DFT results

Ti4Ni3 [P6/mmm, hexagonal] | vdW-DF3-opt1 | cell volume per atom 13.3 Å³ per atom